Calculated properties

Sr2RhZn in R3m was studied in r2SCAN+rVV10, where its computed band gap equals 0.00 eV.